Computed values

[HSE06@PBE] GeSiO4 [C2]: calculated band gap = 6.19 eV